According to rev-vdW-DF2, CH3CHCH2(ads) → CH3CHCH(ads) + H(ads) on Al/Cu-terminated η2-CuAl(001) in the b < c < a axis setting (remark: this method missed its lab check) has a barrier height from the adsorbed reactant to the transition state of 1.26 eV and a saddle-point energy with respect to the gaseous reactant of -0.01 eV.
At the rev-vdW-DF2 level, the reaction Ta(CH3)3(NH3)Cl2* → Ta(CH3)3(NH2)Cl2* + H* on N-terminated ε-TaN(10-11) (remark: this method missed its lab check; the barrier may be far too high, as the path may not begin at the reactant's lowest pose; only an estimate, as no saddle converged; further bonds break past the saddle) shows a barrier height from the adsorbed reactant to the transition state of 1.42 eV.
According to optB88-vdW//rev-vdW-DF2, the reaction Al(CH3)2(Cp)* → Al(CH3)2* + (Cp)* on Al/Rh-terminated RhAl(110) (remark: the same calculation in rev-vdW-DF2 missed its lab check; an adsorbate's ring lies on the surface, and has nearly left its metal; only an estimate, as no saddle converged) has a barrier height from the adsorbed reactant to the transition state of 0.18 eV.
According to rev-vdW-DF2, the splitting of surface-bound MoO2Cl2 into adsorbed MoOCl2 and one oxygen adatom on the silicon-terminated (112) face of tetragonal MoSi2 precovered with 7.3 hydrogen atoms per square nanometer (slab cell with a surface area of 1.24 nm²) (remark: this method missed its lab check on clean surfaces' barriers; the surface itself rearranges; the layer rearranges into a higher form than its reference, and a lower one may exist; an adsorbed state may be short-lived; it may split as it lands) has a barrier height from the adsorbed reactant to the transition state of 0.70 eV.
At the optB88-vdW//rev-vdW-DF2 level, the reaction Rh(acac)(CO)2* → Rh(acac)(CO)* + CO* on Rh(211) precovered with 5.6 CH3 per nm² (1.78 nm² cell, acac: acetylacetonate) (remark: the same calculation in rev-vdW-DF2 missed its lab check on clean surfaces' barriers) shows a barrier height from the adsorbed reactant to the transition state of 0.08 eV, a saddle-point energy with respect to the gaseous reactant of -2.25 eV and a change in transition-state energy from the clean surface, with both energies relative to the gas of 1.72 eV.
According to RPBE//rev-vdW-DF2, the reaction PF* → F* + P* on Ni/Si-terminated NiSi(010) (axes b < a < c) has a barrier height from the adsorbed reactant to the transition state of 0.80 eV.
At the RPBE//rev-vdW-DF2 level, Al(acac)(CH3)_ad → Al(acac)_ad + CH3_ad on ruthenium (10-11) (acac: acetylacetonate) shows a barrier height from the adsorbed reactant to the transition state of 0.88 eV.
At the rev-vdW-DF2 level, the reaction Mo(PhEt)2* → Mo(PhEt)* + PhEt* on Mo(321) precovered with 7.8 H per nm² (1.67 nm² cell, PhEt: ethylbenzene) (remark: this method missed its lab check on clean surfaces' barriers; an adsorbate's ring lies on the surface, and has nearly left its metal; DFT didn't follow the whole path) shows a barrier height from the adsorbed reactant to the transition state of 0.46 eV.
At the optB88-vdW//rev-vdW-DF2 level, dissociation of adsorbed CH3C(C)CH2 into CH2C(C)CH2* and H* on Al-terminated ZrAl3(110) (D0₂₃ structure) (remark: the same calculation in rev-vdW-DF2 missed its lab check) shows a barrier height from the adsorbed reactant to the transition state of 1.16 eV.
According to r²SCAN+rVV10//rev-vdW-DF2, the reaction NiCp(NO)* → Ni(NO)* + (Cp)* on Al/Ni-terminated NiAl(110) precovered with 6.4 CH3 per nm² (slab cell with a surface area of 0.94 nm²) (remark: the same calculation in rev-vdW-DF2 missed its lab check on clean surfaces' barriers; a lower path may have been missed; only an estimate, as no saddle converged) has a barrier height from the adsorbed reactant to the transition state of 2.74 eV and a saddle-point energy with respect to the gaseous reactant of 0.81 eV.
According to RPBE//rev-vdW-DF2, the reaction Ir(cod)(Cp)* → Ir(cyclo[CCHCHCHCH])(cod)* + H* on Ir(111) precovered with 7.4 O per nm² (1.61 nm² cell, cod: 1,5-cyclooctadiene) (remark: the barrier may be too high, as the path starts above the reactants' lowest state; the reactant is unbound in this method, so this means little) has a barrier height from the adsorbed reactant to the transition state of 1.21 eV.
At the optB88-vdW//rev-vdW-DF2 level, the reaction AlH2(Cp)* → AlH(Cp)* + H* on Al/Cu-terminated θ-CuAl2(101) (remark: the same calculation in rev-vdW-DF2 missed its lab check; an earlier saddle may be higher) shows a barrier height from the adsorbed reactant to the transition state of 0.13 eV and a saddle-point energy with respect to the gaseous reactant of -1.40 eV.
At the rev-vdW-DF2 level, SiCl4* scission to SiCl3* + Cl* on Si-terminated PtSi (011) (axis convention b < a < c) precovered by 17.7 Pt nm⁻² (slab cell with a surface area of 1.58 nm²) (remark: this method missed its lab check on clean surfaces' barriers; the saddle is mainly another motion than the bond's breaking) shows a barrier height from the adsorbed reactant to the transition state of 0.21 eV and a saddle-point energy with respect to the gaseous reactant of -0.41 eV.
At the RPBE//rev-vdW-DF2 level, the reaction NH* → H* + N* on Al/Co-terminated CoAl(110) precovered with 6.6 AlCl per nm² (slab cell with a surface area of 0.91 nm²) (remark: the barrier may be too high, as the path starts above the reactants' lowest state; the layer rearranges into a higher form than its reference, and a lower one may exist) shows a barrier height from the adsorbed reactant to the transition state of 1.72 eV, a reverse activation barrier from the separately adsorbed products of 1.52 eV and a change in transition-state energy from the clean surface, with both energies relative to the gas of 0.68 eV.
According to rev-vdW-DF2, the reaction Zr(CH3)2Cp2* → Zr(CH3)2(Cp)* + (Cp)* on Si-terminated ZrSi2(021) (axes c < a < b) (remark: this method missed its lab check; the path may rise further; only an estimate, as no saddle converged) has a barrier height from the adsorbed reactant to the transition state of 2.13 eV and a saddle-point energy with respect to the gaseous reactant of 0.89 eV.
According to optB88-vdW//rev-vdW-DF2, the reaction Al(CH3)(Cp)* → Al(CH3)* + (Cp)* on Al/Ru-terminated RuAl(110) (remark: the same calculation in rev-vdW-DF2 missed its lab check; an adsorbate's ring lies on the surface, and has nearly left its metal) has a barrier height from the adsorbed reactant to the transition state of 0.10 eV.
At the optB88-vdW//rev-vdW-DF2 level, the reaction SiHCl3* → SiCl3* + H* on Si-terminated Mo3Si(110) precovered with 5.9 I per nm² (1.35 nm² cell) (remark: the same calculation in rev-vdW-DF2 missed its lab check on clean surfaces' barriers; the barrier may be too high, as the path starts above the reactants' lowest state; the layer rearranges into a higher form than its reference, and a lower one may exist) shows a barrier height from the adsorbed reactant to the transition state of 1.71 eV and a saddle-point energy with respect to the gaseous reactant of 1.29 eV.
At the rev-vdW-DF2 level, the dissociation step Mo(NH3)(PF3)4(ad) → Mo(PF3)4(ad) + NH3(ad) on β-Mo2N(001) with mixed Mo/N termination (remark: this method missed its lab check; further bonds break past the saddle) shows a barrier height from the adsorbed reactant to the transition state of 0.44 eV.
According to optB88-vdW//rev-vdW-DF2, the reaction Al(C2H5)3* → Al(C2H5)2* + C2H5* on Al-terminated Al3Ta(110) precovered with 2.9 N(CH3)2 per nm² (1.4 nm² cell) (remark: the same calculation in rev-vdW-DF2 missed its lab check on clean surfaces' barriers; it may split as it lands; the layer rearranges into a higher form than its reference, and a lower one may exist) has a barrier height from the adsorbed reactant to the transition state of 0.25 eV.
At the r²SCAN+rVV10//rev-vdW-DF2 level, the reaction Nb(CH3)3Cl2* → Nb(CH2)(CH3)2Cl2* + H* on Si-terminated NbSi2(10-12) precovered with 9.8 H per nm² (1.53 nm² cell) (remark: the same calculation in rev-vdW-DF2 missed its lab check on clean surfaces' barriers; the layer rearranges into a higher form than its reference, and a lower one may exist; the surface itself rearranges) shows a barrier height from the adsorbed reactant to the transition state of 0.48 eV.
At the optB88-vdW//rev-vdW-DF2 level, CHNH2(a) → CHNH(a) + H(a) on the Al-terminated (10-11) face of Ni2Al3 (remark: the same calculation in rev-vdW-DF2 missed its lab check) shows a barrier height from the adsorbed reactant to the transition state of 1.06 eV.
According to r²SCAN+rVV10//rev-vdW-DF2, the reaction Co(iPr-amd)2* → Co(CH3CH(CH3)NC(CH3)NC(CH3)CH3)(iPr-amd)* + H* on Co/Si-terminated CoSi(100) precovered with 1.9 N(CH3)2 per nm² (1.56 nm² cell, iPr-amd: N,N'-diisopropylacetamidinate) (remark: the same calculation in rev-vdW-DF2 missed its lab check on clean surfaces' barriers; the energy of spin polarization is rev-vdW-DF2's; close to its periodic image, so may depend on the cell's size; the barrier may be far too high, as the path may not begin at the reactant's lowest pose; the slab's lower magnetic state isn't used; may be off by tenths of an eV, from the treatment of spin; may be bound too weakly, as this method favours another spin) has a barrier height from the adsorbed reactant to the transition state of 1.96 eV.
At the r²SCAN+rVV10//rev-vdW-DF2 level, the reaction AlH2(Me-amd)* → AlH(Me-amd)* + H* on Co(0001) (Me-amd: N,N'-dimethylacetamidinate) (remark: the same calculation in rev-vdW-DF2 missed its lab check; the barrier may be too low, as DFT didn't follow the whole path; the top lies below the separated reactants or products) shows a barrier height from the adsorbed reactant to the transition state of -0.02 eV and a saddle-point energy with respect to the gaseous reactant of -2.49 eV.
According to r²SCAN+rVV10//rev-vdW-DF2, Si3H8* ⟶ SiH3SiHSiH3* + H* on a 3.4 nm⁻² EtCp-precovered, Si-terminated CoSi2(111) surface (slab cell with a surface area of 1.49 nm²) (remark: the same calculation in rev-vdW-DF2 missed its lab check on clean surfaces' barriers; the layer has a lower arrangement that the search missed) has a barrier height from the adsorbed reactant to the transition state of 2.06 eV and a saddle-point energy with respect to the gaseous reactant of 1.63 eV.